formula & space group & method & remark & formation energy per atom [eV per atom] \\
\hline
trigonal K2PbSnP2 & #156 & PET-OMat-S (machine-learned potential) & - & -0.3 \\
trigonal SrSn2Te3 & #164 & HSE06 & - & -0.8 \\
orthorhombic IrRh2Al3 & #65 & HSE06 & - & -1.3 \\
trigonal ReTiMoS6 & #156 & rVV10 & - & -0.9 \\
triclinic In2AlGa3N6 & #1 & r2SCAN+D3(BJ) & doubtful: it includes the strain energy of another functional's geometry & -0.6 \\
monoclinic Tl3In2I5 & #12 & MS0 & doubtful: it includes the strain energy of another functional's geometry & -0.6 \\
tetragonal InGaBi2 & #122 & GAM & - & 0.0 \\
FrNa2AsO4 & I-42m & LDA & - & -1.9 \\
orthorhombic BaSbO2Cl & #63 & PBEsol & - & -2.2 \\
HfNb3Ru2N6 & P3m1 & r2SCAN+SOC & - & -0.6 \\
trigonal Sc3RuRh2 & #164 & LDA & - & -0.9 \\
tetragonal KHCl2 & #140 & LDA & doubtful: it includes the strain energy of another functional's geometry & -1.5 \\